r2SCAN predicts that Ni3RuSi2 (P21/m) has a crystal density of 8.11 g/cm³, an energy relative to the most stable decomposition products of 13 meV atom⁻¹, an E_coh of 5.44 eV/atom and a DOS at EF of 0.65 per eV per atom. r²SCAN+rVV10 predicts that Bi3InS6 (R3m) has a crystal density of 6.16 g/cm³, an energy relative to the most stable decomposition products of 42 meV atom⁻¹ and an E_coh of 3.37 eV/atom. When La2Ti2O7 (monoclinic layered perovskite, P21) is measured, the density is 5.78 g/cm³ (theoretical density from unit cell). r2SCAN gives lanthanum dititanate (C2/m) a crystal density of 4.44 g/cm³, an energy relative to the most stable decomposition products of 88 meV atom⁻¹ and an E_coh of 6.93 eV/atom. r2SCAN gives Ta3AlC (Cmcm) a crystal density of 13.08 g/cm³, an energy relative to the most stable decomposition products of 34 meV atom⁻¹, an E_coh of 7.53 eV/atom and a DOS at EF of 0.34 per eV per atom. r²SCAN+rVV10 predicts that antiperovskite Mg3AsN (Pm-3m) has a crystal density of 3.64 g/cm³, an energy relative to the most stable decomposition products of -49 meV atom⁻¹ and an E_coh of 3.58 eV/atom. Measurements on SnS2 (P-3m1) find a cohesive energy of 3.49 eV per atom (heats of formation). Measurements on SnS2 (α) find a density of 4.5 g/cm³. r²SCAN+rVV10 gives tin disulfide (R-3m) a crystal density of 4.38 g/cm³, an energy relative to the most stable decomposition products of -86 meV atom⁻¹ and an E_coh of 3.73 eV/atom. r2SCAN gives Y3MgN (Pm-3m) a crystal density of 4.36 g/cm³, an energy relative to the most stable decomposition products of 2 meV atom⁻¹, an E_coh of 4.60 eV/atom and a DOS at EF of 0.78 per eV per atom. When Pd2As (palladoarsenide, monoclinic, P2/m) is measured, the density is 10.13 g/cm³. r2SCAN predicts that Pd2As (Cmc21) has a crystal density of 10.18 g/cm³, an energy relative to the most stable decomposition products of 1 meV atom⁻¹, an E_coh of 4.06 eV/atom and a DOS at EF of 0.28 per eV per atom. r²SCAN+rVV10 predicts that Al5Sb3Te3 (Pmm2) has a crystal density of 4.36 g/cm³, an energy relative to the most stable decomposition products of 7 meV atom⁻¹ and an E_coh of 3.51 eV/atom. r2SCAN predicts that InCrTeO6 (P321) has a crystal density of 6.33 g/cm³, an energy relative to the most stable decomposition products of 5 meV atom⁻¹ and an E_coh of 4.53 eV/atom. r2SCAN predicts that Sc3Ga3Al (Cmcm) has a crystal density of 4.60 g/cm³, an energy relative to the most stable decomposition products of 51 meV atom⁻¹, an E_coh of 4.07 eV/atom and a DOS at EF of 0.52 per eV per atom. HSE06 predicts that InGaTe (P3m1) has a crystal density of 6.16 g/cm³ and an energy relative to the most stable decomposition products of 131 meV atom⁻¹. r2SCAN predicts that Lu2MgS4 thiospinel has a crystal density of 5.08 g/cm³, an energy relative to the most stable decomposition products of -13 meV atom⁻¹ and an E_coh of 5.32 eV/atom. r²SCAN+rVV10 predicts that Bi4O5Cl2 (P21/c) has a crystal density of 7.10 g/cm³, an energy relative to the most stable decomposition products of 80 meV atom⁻¹ and an E_coh of 3.83 eV/atom. r2SCAN gives Ti2MoGe2 (P4/mbm) a crystal density of 7.19 g/cm³, an energy relative to the most stable decomposition products of -17 meV atom⁻¹, an E_coh of 5.14 eV/atom and a DOS at EF of 0.32 per eV per atom. r2SCAN predicts that Li2ZnSiTe4 (I-42m) has a crystal density of 4.43 g/cm³, an energy relative to the most stable decomposition products of 27 meV atom⁻¹ and an E_coh of 2.90 eV/atom.